compound; space group; case; functional; DOS within ~0.2 eV of E_F [states/eV per atom]
MoPAs; Cmc21; (010) surface, 11.6 Å film; LDA; 0.358
Al2Cu(100); C2/m; 11.9-Å-thick slab; LDA; 0.317